{"compound": "triclinic InVO(PO₄)", "space_group": "P1̄", "method": "r2SCAN+U", "rms displacement along one axis at 0 K (In) [Å]": 0.036, "rms displacement along one axis at 0 K (V) [Å]": 0.037, "rms displacement along one axis at 0 K (P) [Å]": 0.038, "rms displacement along one axis at 0 K (O) [Å]": 0.055}